Simulation summary

Compound  Symmetry  Theory  Energy spacing of the two uppermost valence bands [eV]
SrNdAgSe2S  Cmcm  r2SCAN+rVV10  0.00
Li2BaSrH6  Fm-3m  DFT (r2SCAN)  1.70
CrAcO$_4$Br  No. 12  DFT (r2SCAN)  0.54
Li$_6$NIBr$_2$  No. 12  DFT (r2SCAN)  0.00